{"compound": "AlN", "system": "substitutional beryllium on the aluminum site (Be(Al)), charge 0, spin 1/2, about C3v symmetry, nucleus: Al with 4 N at 1.89 to 1.90 Å, 2.83 Å from the atom with the most spin", "method": "HSE", "remark": "the isotropic part lacks core polarization", "smallest-magnitude principal component of A(²⁷Al) [MHz]": 5.72, "intermediate-magnitude principal value of the ²⁷Al hyperfine tensor [MHz]": 5.72, "largest-magnitude principal component of A(²⁷Al) [MHz]": 6.89}
{"compound": "alpha-Al2O3", "space_group": "R-3c", "system": "Ni on Al's site, charge -1, spin 1, about C3 symmetry, nucleus: Al with 6 O at 1.81 to 1.99 Å, 3.21 Å from the atom with the most spin, mean of 3 alike", "method": "HSE", "remark": "the isotropic part lacks core polarization", "smallest-magnitude principal component of A(²⁷Al) [MHz]": 0.31, "intermediate-magnitude principal value of the ²⁷Al hyperfine tensor [MHz]": -1.15, "largest-magnitude principal component of A(²⁷Al) [MHz]": -1.40}